Simulation summary

| Formula | Case | Method | Remark | ²H C_Q [MHz] | Asymmetry parameter of the nuclear quadrupole interaction |
|---|---|---|---|---|---|
| InGaZnO₄ (amorphous, low density, 5.24 g/cm³) | H atom (neighbours Ga at 1.56 Å (which has 3 O); nearest O at 2.81 and 2.81 Å) at interstitial H (charge -1; as H on metal; nearest metals Ga at 1.6 Å, Zn at 3.1 Å, Zn at 3.2 Å, Ga at 3.2 Å and Zn at 3.3 Å) | DFT (r2SCAN) | such values missed their lab check, which had only other elements; a learned potential made the glass; usually not the lowest form at this charge | 0.075 | 0.03 |